Simulation summary

When a rhodium atom occupying a zinc lattice site (RhZn) in zincblende ZnS [F-43m, cubic] is calculated with DD-RSH-CAM (remark: a charge may not be stable), the highest thermodynamically stable charge state is 2 e.
When a fluorine atom occupying an arsenic lattice site (FAs) in cubic ordered AlSb0.125As0.875 [F-43m, cubic] (an ordered alloy, on the 24g site with 4 Al neighbours at a mean 2.47 Å) is calculated with r²SCAN with HSE06 band edges, the highest thermodynamically stable charge state is 2 e and the lowest stable net charge is 0.00 e.
We ran HSE on a silver atom occupying an aluminum lattice site (AgAl) in tetragonal ordered Ga0.5Al0.5Sb [P-4m2, tetragonal] (an ordered alloy) and found that its highest thermodynamically stable charge state is 0.00 e and its lowest stable net charge is -2 e.
We ran r²SCAN with HSE06 band edges on a sodium atom occupying a titanium lattice site (NaTi) in tausonite (SrTiO3) (remark: a charge may not be stable; a further charge may be stable) and found that its highest thermodynamically stable charge state is 1 e.
When a strontium atom occupying an indium lattice site (SrIn) in cubic ordered In0.25Al0.75As [P-43m, cubic] (an ordered alloy) is calculated with HSE (remark: not checked against measurements), the highest thermodynamically stable charge state is 1 e and the lowest stable net charge is -1 e.
We ran r²SCAN with HSE06 band edges on an aluminum atom occupying a magnesium lattice site (AlMg) in cubic ordered Mg0.125Zn0.875Se [F-43m, cubic] (an ordered alloy) (remark: this method missed its lab check) and found that its highest thermodynamically stable charge state is 1 e and its lowest stable net charge is 0.00 e.
When a calcium atom occupying an aluminum lattice site (CaAl) in cubic ordered Ga0.75Al0.25P [P-43m, cubic] (an ordered alloy) is calculated with DD-RSH-CAM (remark: a further charge may be stable; this method missed its lab check), the highest thermodynamically stable charge state is 0.00 e and the lowest stable net charge is -1 e.
We ran DD-RSH-CAM on Sc on Hf's site in HfZrO4 [P21] (an ordered alloy) (remark: this method missed its lab check) and found that its highest thermodynamically stable charge state is 1 e and its lowest stable net charge is -1 e.
When a tin atom occupying a magnesium lattice site (SnMg) in cubic ordered Mg0.25Zn0.75Se [P-43m, cubic] (an ordered alloy) is calculated with HSE (remark: a further charge may be stable), the highest thermodynamically stable charge state is 2 e and the lowest stable net charge is 0.00 e.
When C on Al's site in Al4Sb3As [P-43m] (an ordered alloy) is calculated with r²SCAN+rVV10 with HSE06 band edges (remark: this method missed its lab check), the highest thermodynamically stable charge state is 1 e and the lowest stable net charge is -1 e.
When P on Cd's site in Mg3CdTe4 [P-43m] (an ordered alloy) is calculated with r²SCAN+rVV10 with HSE06 band edges (remark: a charge may not be stable), the highest thermodynamically stable charge state is 2 e and the lowest stable net charge is -3 e.
We ran r²SCAN+rVV10 with HSE06 band edges on In on Pb's site in galena (PbS) [Fm-3m] (remark: a charge may not be stable; a further charge may be stable; this method missed its lab check) and found that its highest thermodynamically stable charge state is 1 e and its lowest stable net charge is -1 e.
When a lanthanum atom occupying a titanium lattice site (LaTi) in tetragonal perovskite BaTiO3 is calculated with r²SCAN with HSE06 band edges (remark: the perfect host is probably unstable at 0 K; this method missed its lab check), the highest thermodynamically stable charge state is 1 e.